DFT results

Ga₂Ge₂STe (P2/m) was studied in rev-vdW-DF2 (remark: doubtful: the cell and its end members may not have kept one structure), where its ΔH_mix relative to GaGeTe (R3̄m) and GaGeS (R3̄m) equals 1.050 meV per atom.